Computed values

Crystal; Space group; System; Functional; Remark; Result
V5Cr; Cmmm; gap: HSE06; Meep, on r²SCAN; -; "mask's difference in best focus between two pitches 17.0 nm; contrast of the mask's dense lines 92.7 %"
InTe (indium monotelluride); No. 194; temperature: 300, bands: hse06, carriers: electrons, doping: 19; AMSET without the carriers' screening of phonons (r²SCAN's bands fitted to HSE06's, with spin-orbit coupling); -; "Seebeck coefficient with 10¹⁹ electrons per cm³ at 300 K by AMSET -240 μV/K; peak power factor with electrons at 300 K by AMSET 15.6 μW/(cm K²); peak power factor with electrons at 300 K by AMSET along the best axis 18.1 μW/(cm K²); ratio of the best axis's peak power factor with electrons at 300 K by AMSET to the worst axis's at that doping 1.3; peak figure of merit with electrons at 300 K for an assumed lattice 0.35"
Dy₁₁Ni₄In₉(1 1 0) surface; No. 65; NSP calculation; r²SCAN; -; surface energy 1.11 J/m2
Hf5Al3N; P63/mcm; (11-22) surface; r²SCAN; -; surface energy 1.97 J/m2
LiLa₃Al₂; No. 164; -; r²SCAN; -; volume 28.2 Å³/atom
YRhGa₃Ge; No. 63; -; r²SCAN; -; "density 7.35 g/cm³; energy above competing phases 74 meV/atom; cohesive energy 4.30 eV/atom; states at Fermi level 0.26 per eV per atom"
Th₃N₄ (thorium(IV) nitride); No. 166; -; r²SCAN; -; lattice thermal conductivity in its best direction at 300 K by the Boltzmann equation in r2SCAN 5.92 W/(m K)
ZnAl₂GeN₄; No. 31; -; HSE06; -; calculated least direct gap 4.46 eV
Sc₃S₄; No. 160; -; r²SCAN; -; "width of the hyperbolic range of photon energy 0.53 eV; chroma C* 10; lightness L* 53; redness a* -6; yellowness b* -8; least plasma energy over polarisations 0.19 eV"
PbNbO₃(1 3 0) surface; No. 74; -; r²SCAN; -; ionization potential 4.16 eV
M-type gadolinium tantalate; No. 15; -; Boltzmann equation in r²SCAN; without scattering by spins; "ratio of the best direction's lattice thermal conductivity to the worst's at 300 K by the Boltzmann equation in r2SCAN 1.46; lattice thermal conductivity in its worst direction at 300 K by the Boltzmann equation in r2SCAN 4.34 W/(m K); mean lattice thermal conductivity at 300 K by the Boltzmann equation in r2SCAN 5.48 W/(m K)"
BaMn₂P₂; No. 139; -; r²SCAN; -; calculated band gap 0.46 eV